Calculated properties

compound & space group & method & remark & maximum zone-center phonon frequency (no LO-TO splitting) [cm-1] \\
\hline
Pd2NiSn4 & R-3m & DFT-HSE06 & without LO-TO splitting & 243 \\